Computed values

| Compound | Symmetry | Theory | Remark | Average electron effective mass [m_0] |
|---|---|---|---|---|
| tetragonal F1 Na2 Nb1 O3 | No. 107 | PBEsol | doubtful | 0.42 |
| tetragonal Al2 Se5 | No. 87 | r2SCAN+D4 | - | 0.65 |
| monoclinic KSnF3 (potassium trifluorostannate(II)) | No. 11 | rev-vdW-DF2 | - | 0.84 |
| tetragonal ordered RbBr0.2I0.8 | No. 139 | PBEsol | - | 0.34 |
| tetragonal ordered AuAl0.5Ga0.5S2 | No. 82 | OFR2 | - | 0.11 |
| trigonal Co1 O2 Pb2 Se2 Zn1 | No. 156 | r2SCAN | not the ground state | 2.80 |
| Hf2TiRu3Fe3Ge3 | Imm2 | r2SCAN | doubtful | 1.09 |
| rhombohedral As3 H4 P1 Ra4 | No. 160 | PBEsol | - | 0.45 |